Simulation summary

According to HISS, the (11-20) Ba2PtGa surface (space group R3m) (4.5 Å film) has a vacuum work function of 2.4 eV. At the HSE06 level, an Ag_Os center in Os2B3 (space group P63/mmc) (1 in 16) shows an average DOS within approximately ±0.4 eV of the Fermi level of 0.126 states/eV per atom. At the PBEsol level, a (110) film of B4CO4 (about 12 Å thick (on the ordered crystal's own axes)) shows a unit-cell parameter a of 3.687 angstrom, a cell length b of 8.058 angstrom, an avg. NN distance rNN of 1.469 angstrom and a separation of the outermost nuclei along the surface normal of 11.12 angstrom. According to HSE12s, Ba3Pd2Ge4 (space group C2/m) has a calculated Eg of 0.0 eV.